At the vdW-DF-C09 level, a substitutional germanium impurity at the scandium site ($\mathrm{Ge_{Sc}}$) in InScGa$_{2}$O$_{6}$ [No. 146] (1/4 substitution) (remark: doubtful: it includes the strain energy of another functional's geometry) shows a ΔE$_{sub}$ of 6.76 eV.